First-principles data

When orthorhombic Zr$_6$SeS$_3$ in No. 38 is calculated with DFT-LDA (remark: doubtful: it includes the strain energy of another functional's geometry), the energy of mixing ΔE$_{mix}$ (reference states: Zr$_3$Se$_2$ and Zr$_3$S$_2$, both in space group I4/mmm) is 14.39 meV/atom.